Simulation summary

Calculations on tetragonal Ba2TiSnSe6 (space group P4/mmm) with DFT (PBEsol) yield an atomic volume of 27.3 Å³ per atom.
With DFT-LDA, we obtain for tetragonal TiRh2Al (space group P4/mmm) (remark: without LO-TO splitting) a highest optical phonon frequency at Γ of 329 cm-1.